DFT results

| formula | symmetry | system | method | remark | result |
|---|---|---|---|---|---|
| La₄Mg₃Ga | R3̄m, No. 166 | - | r²SCAN+SOC | - | D(E) averaged from about 0.2 eV below to about 0.2 eV above E_F 1.053 states/eV per atom |
| BaIrRhO₆ | P312, No. 149 | -1% axial strain in the [0001] direction | LDA | - | D(E) averaged from about 0.2 eV below to about 0.2 eV above E_F 0.657 states/eV per atom; E_strain 0.297 meV/atom; longitudinal stress in uniaxial tension (+) or compression (−) -0.719 GPa |
| Sn₂SiC | P3m1, No. 156 | +2% axial strain in the [0001] direction | mBEEF | - | D(E) averaged from about 0.2 eV below to about 0.2 eV above E_F 0.128 states/eV per atom; E_strain 3.924 meV/atom; longitudinal stress in uniaxial tension (+) or compression (−) 3.430 GPa |
| HfPtSi | P6₃mc, No. 186 | - | optB88-vdW | - | D(E) averaged from about 0.2 eV below to about 0.2 eV above E_F 0.224 states/eV per atom |
| BaCuAs₂ | Cmcm, No. 63 | -1.5% equibiaxial strain in (001), other strain components zero | r²SCAN | - | D(E) averaged from about 0.2 eV below to about 0.2 eV above E_F 0.311 states/eV per atom; average of the two in-plane principal stresses (tension taken as positive) -2.341 GPa |
| Ni₃In₂Sn | P6/mmm, No. 191 | - | HISS | - | D(E) averaged from about 0.2 eV below to about 0.2 eV above E_F 0.352 states/eV per atom |
| MoTaNb2C2 | P3m1 | - | PBEsol | - | D(E) averaged from about 0.2 eV below to about 0.2 eV above E_F 0.367 states/eV per atom; isotropic shear modulus μ (Hill approximation) 126.4 GPa; VRH-averaged elastic modulus E 325.5 GPa; elastic modulus C11 464.7 GPa; elastic modulus C12 152.2 GPa; elastic modulus C13 147.2 GPa |
| CaZn₃Au₄ | P4/mmm, No. 123 | - | PBEsol | - | D(E) averaged from about 0.2 eV below to about 0.2 eV above E_F 0.304 states/eV per atom |
| In₃Bi₂ | P3̄m1, No. 164 | - | HSE06 | - | D(E) averaged from about 0.2 eV below to about 0.2 eV above E_F 0.335 states/eV per atom |
| In₄NP₂Sb | P4̄m2, No. 115 | - | TPSS | - | D(E) averaged from about 0.2 eV below to about 0.2 eV above E_F 0.114 states/eV per atom |
| MoS₃ | Imma, No. 74 | - | r²SCAN | - | D(E) averaged from about 0.2 eV below to about 0.2 eV above E_F 0.665 states/eV per atom |
| PtPdAg₄ | Pmmm, No. 47 | - | PBEsol | - | D(E) averaged from about 0.2 eV below to about 0.2 eV above E_F 0.310 states/eV per atom; isotropic shear modulus μ (Hill approximation) 49.07 GPa; VRH-averaged elastic modulus E 133.1 GPa; Poisson's ratio (Hill) 0.357; longitudinal wave velocity of the polycrystalline aggregate 4.155 km s⁻¹; polycrystalline transverse sound velocity 1.961 km s⁻¹ |
| YAu2Zn3 | P6/mmm | on the lattice of YNi2Zn3 | SOGGA | - | D(E) averaged from about 0.2 eV below to about 0.2 eV above E_F 0.408 states/eV per atom |
| Nb₂Al₃ | P4/m, No. 83 | - | optB88-vdW | - | D(E) averaged from about 0.2 eV below to about 0.2 eV above E_F 0.517 states/eV per atom |
| Y₂AuPd | Fm3̄m, No. 225 | - | HSE06 | - | D(E) averaged from about 0.2 eV below to about 0.2 eV above E_F 0.558 states/eV per atom; ⟨v_F⟩ 6.939 10⁵ m/s |
| V₆AlZn | Amm2, No. 38 | at the lattice parameters of V₆AlSn | PBEsol | - | D(E) averaged from about 0.2 eV below to about 0.2 eV above E_F 1.004 states/eV per atom |
| BaAgGa3 | I4mm | +0.8% biaxial strain in the (001) plane | optB88-vdW | - | D(E) averaged from about 0.2 eV below to about 0.2 eV above E_F 0.445 states/eV per atom; E_strain 0.649 meV/atom; average of the two in-plane principal stresses (tension taken as positive) 0.518 GPa |
| CeCuOS | P4/nmm, No. 129 | - | LDA | - | D(E) averaged from about 0.2 eV below to about 0.2 eV above E_F 1.794 states/eV per atom; spin polarisation in the vicinity of the Fermi level 92.49 %; highest spin magnetic moment among all atomic sites 0.839 Bohr magnetons |
| ordered Ti₀.₅Zr₀.₅VSi | I4mm, No. 107 | - | r²SCAN+SOC | - | D(E) averaged from about 0.2 eV below to about 0.2 eV above E_F 0.516 states/eV per atom |
| TaVGa | Imma | +1% biaxial strain in the (100) plane, other dimensions held | r²SCAN | - | D(E) averaged from about 0.2 eV below to about 0.2 eV above E_F 0.689 states/eV per atom; E_strain 4.263 meV/atom; average of the two in-plane principal stresses (tension taken as positive) 4.402 GPa |
| BaNi₃Ag₂ | P6/mmm, No. 191 | at the lattice parameters of BaPt₃Ag₂ | vdW-DF2 | - | D(E) averaged from about 0.2 eV below to about 0.2 eV above E_F 1.385 states/eV per atom; spin polarisation in the vicinity of the Fermi level -67.32 %; highest spin magnetic moment among all atomic sites 0.321 Bohr magnetons |
| ordered TaW₀.₅Mo₀.₅ | F4̄3m, No. 216 | - | TPSS | - | D(E) averaged from about 0.2 eV below to about 0.2 eV above E_F 0.712 states/eV per atom; ⟨v_F⟩ 6.708 10⁵ m/s |
| Mn2Bi | P4/nmm | - | MS-B86bl | not the ground state | D(E) averaged from about 0.2 eV below to about 0.2 eV above E_F 0.673 states/eV per atom; spin polarisation in the vicinity of the Fermi level -42.87 %; highest spin magnetic moment among all atomic sites 3.909 Bohr magnetons |
| GePb₅C₂ | R3m, No. 160 | - | HSE12s | - | D(E) averaged from about 0.2 eV below to about 0.2 eV above E_F 0.249 states/eV per atom |